Within HSEsol, monoclinic Ga3AlN4 [P21/m, monoclinic] is found to have a magnetic moment per atom of 0.00 μB per atom.
Within DFT-r2SCAN, monoclinic Ti11Mo10Al59 [P2/m, monoclinic] (remark: the magnetic order is undecided) is found to have a magnetic moment per atom of 0.02 μB per atom.
Within DFT-r2SCAN, monoclinic Sr12GeAs3N4 [Pm, monoclinic] (remark: the magnetic order is undecided) is found to have a magnetic moment per atom of 0.03 μB per atom.
triclinic CuZn6Be6SnS14 [P1, triclinic] was studied in r2SCANh, where its magnetic moment per atom equals 0.00 μB per atom.